r2SCAN gives the aluminum adatom on the L1_2-type Al3Sc(211) face terminated by both aluminum and scandium (ideal cut, lowest-energy termination) (remark: not checked against measurements; uses lower magnetic states in which it wasn't relaxed) a Vineyard prefactor for hopping along [01-1] of 33 THz and a magnitude of the imaginary frequency at the saddle point, along [01-1] of 0.7 THz.
ωB97M-V/SMD//B3LYP-D4 gives the first transition state encountered when HF and H3O⁺ jointly cleave the Y-O bond of Y(OH)2(H2O)-OY(OH)2(H2O) (a cluster representing Y2O3) in aqueous solution (3 further explicit waters, etchant at 1 mol/L, its parts already together, a path on which the metal first binds the new group; at this point: Y-F forms) a WBI(Y–O_leaving) of 0.50, a central Y atomic charge (IAO) of 1.49 e, a leaving-oxygen IAO charge of -0.83 e and a WBI(Y–F, forming) of 0.12.